According to DFT-r2SCAN, an In atom (bonded to 6 O; to 7 O without the defect; 2.32 Å from the defect) at an O vacancy (charge 0; the missing O was bonded to 3 In and 1 Ga; nearest metals In at 1.7 Å, Ga at 2.1 Å, In at 2.3 Å, In at 2.4 Å and Ga at 3.0 Å) in a-In-Ga-O (cation ratio In:Ga = 1:2) (remark: not checked against measurements; a learned potential made the glass; with the core hole its sign may differ) has an initial-state In 1s core-level binding energy shift relative to the In average in the defect-free film of 0.22 eV and an In 1s binding energy shift in the initial-state approximation, relative to the same atom without the defect of 0.23 eV.
According to DFT-r2SCAN, an In atom (bonded to 5 O; 3.97 Å from the defect) at an O vacancy holding two H (charge 0; as two H on metals; the missing O was bonded to 4 In; nearest metals In at 2.1 Å, In at 2.2 Å, In at 2.5 Å, In at 2.5 Å and Ga at 3.6 Å) in amorphous In-Ga-Zn oxide (In:Ga:Zn = 3:1:2) (remark: not checked against measurements; a learned potential made the glass; with the core hole its sign may differ) has an initial-state In 1s core-level binding energy shift relative to the In average in the defect-free film of 0.53 eV and an In 1s binding energy shift in the initial-state approximation, relative to the same atom without the defect of 0.13 eV.
At the DFT-r2SCAN level, an In atom (bonded to 5 O; to 6 O without the defect; 2.61 Å from the defect) at an O vacancy (charge +2; the missing O was bonded to 2 In and 2 Ga; nearest metals Ga at 2.3 Å, In at 2.3 Å, Ga at 2.4 Å, In at 2.6 Å and Ga at 3.4 Å) in amorphous In-Ga oxide (In:Ga = 3:1) (remark: not checked against measurements; a learned potential made the glass; includes a lasting rearrangement of the glass; without the cell's charged background, about 0.2 eV higher per unit of positive charge; with the core hole its sign may differ) shows an initial-state In 1s core-level binding energy shift relative to the In average in the defect-free film of 0.05 eV and an In 1s binding energy shift in the initial-state approximation, relative to the same atom without the defect of 0.13 eV.
At the DFT-r2SCAN level, an In atom (with a share of the trapped electrons; neighbours O at 2.13, 2.15, 2.31 and 2.49 Å; nearest metal Zn at 2.71 Å; 1.71 Å from the defect) at an O vacancy with one H 3.9 Å away (charge -1; as H on metal; the missing O was bonded to 1 In and 3 Zn; the metals nearest to the vacant site are In at 1.7 Å, Zn at 1.8 Å, In at 2.4 Å, In at 2.5 Å and Zn at 3.2 Å) in a-In-Zn-O (cation ratio In:Zn = 1:2) (remark: not checked against measurements; a learned potential made the glass; it may ionize in a larger cell; metals trap two of the electrons, and in HSE06 such forms are almost never as stable as charge +1; includes a lasting rearrangement of the glass; without the cell's charged background, about 0.2 eV higher per unit of positive charge; with the core hole its sign may differ) shows an initial-state In 1s core-level binding energy shift relative to the In average in the defect-free film of 0.47 eV and an In 1s binding energy shift in the initial-state approximation, relative to the same atom without the defect of 0.45 eV.
At the DFT-r2SCAN level, an In atom (bonded to 5 O; 2.57 Å from the defect) at interstitial H (charge -1; as a hydroxyl; nearest metals Zn at 2.4 Å, In at 2.6 Å, In at 2.7 Å, In at 3.0 Å and In at 3.3 Å) in amorphous In-Ga-Zn oxide (In:Ga:Zn = 4:1:1) (remark: not checked against measurements; a learned potential made the glass; metals trap two of the electrons, and in HSE06 such forms are almost never as stable as charge +1; includes a lasting rearrangement of the glass; without the cell's charged background, about 0.2 eV higher per unit of positive charge; with the core hole its sign may differ) shows an initial-state In 1s core-level binding energy shift relative to the In average in the defect-free film of -0.07 eV and an In 1s binding energy shift in the initial-state approximation, relative to the same atom without the defect of 0.10 eV.
According to DFT-r2SCAN, an In atom (with a share of the trapped electrons; neighbours O at 2.11, 2.14, 2.26 and 2.46 Å; nearest metal In at 2.83 Å; 1.69 Å from the defect) at an O vacancy with one H 4.6 Å away (charge -1; as H on metal; the missing O was bonded to 3 In and 1 Zn; the metals nearest to the vacant site are In at 1.7 Å, In at 2.3 Å, In at 2.5 Å, In at 2.5 Å and Zn at 3.5 Å) in a-In-Zn-O (cation ratio In:Zn = 1:1) (remark: not checked against measurements; a learned potential made the glass; it may ionize in a larger cell; metals trap two of the electrons, and in HSE06 such forms are almost never as stable as charge +1; without the cell's charged background, about 0.2 eV higher per unit of positive charge; with the core hole its sign may differ) has an initial-state In 1s core-level binding energy shift relative to the In average in the defect-free film of 0.17 eV and an In 1s binding energy shift in the initial-state approximation, relative to the same atom without the defect of -0.21 eV.
At the DFT-r2SCAN level, an In atom (bonded to 6 O; 3.86 Å from the defect) at an O vacancy (charge 0; the missing O was bonded to 1 Ga and 3 Zn; nearest metals Zn at 1.7 Å, Zn at 1.7 Å, Zn at 1.9 Å, Ga at 2.1 Å and Ga at 3.3 Å) in amorphous In-Ga-Zn-O (In:Ga:Zn = 1:3:6) (remark: not checked against measurements; a learned potential made the glass; with the core hole its sign may differ) shows an initial-state In 1s core-level binding energy shift relative to the In average in the defect-free film of 0.02 eV and an In 1s binding energy shift in the initial-state approximation, relative to the same atom without the defect of 0.31 eV.
According to DFT-r2SCAN, an In atom (bonded to 5 O; 3.28 Å from the defect) at interstitial H (charge +1; as a hydroxyl; nearest metals Zn at 2.3 Å, Zn at 2.4 Å, In at 2.7 Å, Zn at 2.9 Å and In at 2.9 Å) in a-In-Zn-O (cation ratio In:Zn = 2:1) (remark: not checked against measurements; a learned potential made the glass; without the cell's charged background, about 0.2 eV higher per unit of positive charge; with the core hole its sign may differ) has an initial-state In 1s core-level binding energy shift relative to the In average in the defect-free film of -0.50 eV and an In 1s binding energy shift in the initial-state approximation, relative to the same atom without the defect of 0.07 eV.
At the DFT-r2SCAN level, an In atom (bonded to 6 O; 3.30 Å from the defect) at an O vacancy (charge +2; the missing O was bonded to 3 Ga; nearest metals Ga at 2.2 Å, Ga at 2.5 Å, Ga at 2.6 Å, Ga at 2.8 Å and Ga at 3.1 Å) in amorphous In-Ga oxide (In:Ga = 2:1) (remark: not checked against measurements; a learned potential made the glass; the structure isn't a minimum in HSE06; without the cell's charged background, about 0.2 eV higher per unit of positive charge; with the core hole its sign may differ) shows an initial-state In 1s core-level binding energy shift relative to the In average in the defect-free film of 0.08 eV and an In 1s binding energy shift in the initial-state approximation, relative to the same atom without the defect of -0.18 eV.
According to DFT-r2SCAN, an In atom (bonded to 6 O; 2.61 Å from the defect) (the higher in shift of 2 such) at interstitial H (charge -1; as a hydroxyl; nearest metals Zn at 2.5 Å, In at 2.6 Å, In at 2.6 Å, In at 2.7 Å and In at 3.1 Å) in a-In-Zn-O (cation ratio In:Zn = 5:1) (remark: not checked against measurements; a learned potential made the glass; it may ionize in a larger cell; metals trap two of the electrons, and in HSE06 such forms are almost never as stable as charge +1; includes a lasting rearrangement of the glass; without the cell's charged background, about 0.2 eV higher per unit of positive charge; with the core hole its sign may differ) has an initial-state In 1s core-level binding energy shift relative to the In average in the defect-free film of 0.10 eV and an In 1s binding energy shift in the initial-state approximation, relative to the same atom without the defect of 0.07 eV.
According to DFT-r2SCAN, an In atom (bonded to 5 O; to 4 O without the defect; 2.57 Å from the defect) at interstitial H (charge +1; as a hydroxyl; nearest metals Zn at 2.2 Å, Zn at 2.4 Å, In at 2.6 Å, Zn at 2.6 Å and Ga at 2.9 Å) in amorphous In-Ga-Zn-O (In:Ga:Zn = 1:3:2) (remark: not checked against measurements; a learned potential made the glass; without the cell's charged background, about 0.2 eV higher per unit of positive charge; with the core hole its sign may differ) has an initial-state In 1s core-level binding energy shift relative to the In average in the defect-free film of 0.20 eV and an In 1s binding energy shift in the initial-state approximation, relative to the same atom without the defect of 0.06 eV.
According to DFT-r2SCAN, an In atom (bonded to 5 O; 2.18 Å from the defect) at an O vacancy (charge 0; the missing O was bonded to 2 In and 1 Zn; nearest metals Zn at 1.3 Å, In at 2.1 Å, In at 2.2 Å, Ga at 2.9 Å and Ga at 3.0 Å) in amorphous In-Ga-Zn-O (In:Ga:Zn = 2:1:3) (remark: not checked against measurements; a learned potential made the glass; with the core hole its sign may differ) has an initial-state In 1s core-level binding energy shift relative to the In average in the defect-free film of 0.76 eV and an In 1s binding energy shift in the initial-state approximation, relative to the same atom without the defect of 0.42 eV.
According to DFT-r2SCAN, an In atom (bonded to 5 O; 3.88 Å from the defect) at an O vacancy holding one H (charge +1; as H on metal; the missing O was bonded to 1 In, 2 Ga and 1 Zn; nearest metals Ga at 1.8 Å, Zn at 1.8 Å, In at 2.2 Å, Ga at 2.9 Å and In at 3.7 Å) in amorphous In-Ga-Zn oxide (In:Ga:Zn = 2:1:1) (remark: not checked against measurements; a learned potential made the glass; without the cell's charged background, about 0.2 eV higher per unit of positive charge; with the core hole its sign may differ) has an initial-state In 1s core-level binding energy shift relative to the In average in the defect-free film of 0.32 eV and an In 1s binding energy shift in the initial-state approximation, relative to the same atom without the defect of -0.08 eV.
According to DFT-r2SCAN, an In atom (with a share of the trapped electrons; neighbours O at 2.08, 2.13, 2.13 and 2.32 Å; H at 2.36 Å; nearest metal Ga at 2.78 Å; 2.23 Å from the defect) at an O vacancy with one H 2.2 Å away (charge -1; as H on metal; the missing O was bonded to 3 In and 1 Ga; the metals nearest to the vacant site are Ga at 1.6 Å, In at 2.2 Å, In at 2.5 Å, In at 2.5 Å and Ga at 3.4 Å) in amorphous In-Ga-Zn-O (In:Ga:Zn = 2:1:2) (remark: not checked against measurements; a learned potential made the glass; it may ionize in a larger cell; metals trap two of the electrons, and in HSE06 such forms are almost never as stable as charge +1; without the cell's charged background, about 0.2 eV higher per unit of positive charge; with the core hole its sign may differ) has an initial-state In 1s core-level binding energy shift relative to the In average in the defect-free film of 0.31 eV and an In 1s binding energy shift in the initial-state approximation, relative to the same atom without the defect of 0.04 eV.
At the DFT-r2SCAN level, an In atom (bonded to 6 O; 3.95 Å from the defect) at an O vacancy holding one H (charge +1; as H on metal; the missing O was bonded to 3 Ga; nearest metals Ga at 1.7 Å, Ga at 1.9 Å, Ga at 2.4 Å, Ga at 3.6 Å and Ga at 3.8 Å) in amorphous In-Ga-Zn-O (In:Ga:Zn = 1:4:1) (remark: not checked against measurements; a learned potential made the glass; without the cell's charged background, about 0.2 eV higher per unit of positive charge; with the core hole its sign may differ) shows an initial-state In 1s core-level binding energy shift relative to the In average in the defect-free film of -0.25 eV and an In 1s binding energy shift in the initial-state approximation, relative to the same atom without the defect of 0.09 eV.
At the DFT-r2SCAN level, an In atom (bonded to 5 O; to 6 O without the defect; 3.52 Å from the defect) at an O vacancy holding one H (charge -1; as H on metal; the missing O was bonded to 3 Ga; nearest metals Ga at 2.0 Å, Ga at 2.2 Å, Ga at 2.2 Å, Ga at 3.4 Å and In at 3.5 Å) in a-In-Ga-O (cation ratio In:Ga = 1:5) (remark: not checked against measurements; a learned potential made the glass; it may ionize in a larger cell; metals trap two of the electrons, and in HSE06 such forms are almost never as stable as charge +1; without the cell's charged background, about 0.2 eV higher per unit of positive charge; with the core hole its sign may differ) shows an initial-state In 1s core-level binding energy shift relative to the In average in the defect-free film of -0.07 eV and an In 1s binding energy shift in the initial-state approximation, relative to the same atom without the defect of -0.13 eV.